Task: estimate the r²SCAN result for GdCO3F [P-62m, hexagonal].
Answer: shortest C–O distance 1.28 Å and shortest Gd–F distance 2.26 Å

Q: What does r²SCAN give for Zn2Pt3Sc3 [P6_3/mcm, hexagonal]?
A: The nearest-neighbour Zn–Zn distance is 2.63 Å and the shortest Sc–Pt distance is 2.71 Å.

Task: estimate the r²SCAN result for Ag9Mg3Y2 [C222, orthorhombic].
Answer: shortest Mg–Ag distance 2.73 Å, nearest-neighbour Mg–Mg distance 2.73 Å, nearest-neighbour Ag–Ag distance 2.77 Å and shortest Y–Ag distance 3.05 Å

Q: What does r²SCAN give for Zn3Pd12As [P4/mmm, tetragonal]?
A: The shortest Pd–Zn distance is 2.73 Å, the shortest Pd–As distance is 2.74 Å and the nearest-neighbour Pd–Pd distance is 2.74 Å.